According to DFT (r2SCAN), Sc8P4SeS3 in #42 has a theoretical density of 3.671 g/cm^3, a ⟨dNN⟩ of 2.599 Å, a lattice parameter a of 7.484 Å, a lattice constant b of 10.57 Å, a length of lattice vector c of 15.06 Å and a mean interatomic distance between selenium and its 6 nearest neighbouring atoms of 2.740 Å.

According to hybrid DFT (HSE06), the (100) surface plane of Rb2PdSSe in #44 (3.7 Å thick film) has a conduction band minimum below the vacuum level of 2.70 eV.